| Crystal | Functional | Field at which an electron creates 10⁴ electron–hole pairs per centimetre travelled [MV/cm] |
|---|---|---|
| 3C-AlGaN₂ (thickness 7 µm, doping 1e16 cm⁻³) | PBE bands corrected to HSE06 with PBE electron-phonon scattering, in an energy-diffusion equation | 3.75 |